interstitial H near the a-Al₂O₃/a-InGa₃Zn₂O₈ interface, within amorphous Al₂O₃, 2.6 Å off interface 1, attached to 1 O in charge state q = +1, to 1 Al in charge state q = -1 / TASK (remark: one site in one model; one charge is only metastable; the same calculation in HSE06 missed its lab check) / transition level above valence band of amorphous InGa3Zn2O8 (+1/0) 5.24 eV / transition level above valence band of amorphous InGa3Zn2O8 (+1/-1) 3.29 eV
interstitial H near the a-HfO₂/a-InGa₃Zn₂O₈ interface, host a-InGa₃Zn₂O₈, depth from interface 1: 0.9 Å, bonded neighbors: 1 O at q = +1, 1 O at q = -1 / TASK (remark: one site in one model; a metastable level in HSE06; the glass itself may hold the carrier; includes a wider rearrangement of the stack; the H stays a proton, with its electrons on the stack's own atoms; the same calculation in HSE06 missed its lab check) / transition level above valence band of amorphous InGa3Zn2O8 (0/-1) 2.07 eV